At the rev-vdW-DF2 level, a Co(CO)3(NO) adsorbate on Si-terminated CoSi2(111) bearing 2.7 Co atoms nm⁻² (A = 1.12 nm²) (remark: an adsorbed state may be short-lived; it may split as it lands) shows a shortest bond from adsorbate Co to surface Si of 2.41 Å, a shortest bond from adsorbate Co to surface Co of 2.45 Å, a shortest bond from adsorbate C to surface Co of 2.01 Å, a shortest bond from adsorbate C to surface Si of 2.38 Å, a shortest bond from adsorbate O to surface Co of 2.13 Å and a shortest bond from adsorbate N to surface Co of 1.79 Å. According to rev-vdW-DF2, CoCp(CO)2 adsorbed on Co/Si-terminated CoSi(100) has a shortest bond from adsorbate Co to surface Si of 2.39 Å, a shortest bond from adsorbate Co to surface Co of 2.60 Å, a shortest bond from adsorbate C to surface Co of 1.79 Å, a longest Co-C bond length within the adsorbate of 2.16 Å, a longest C-C bond length within the adsorbate of 1.45 Å and a longest C-O bond length within the adsorbate of 1.18 Å.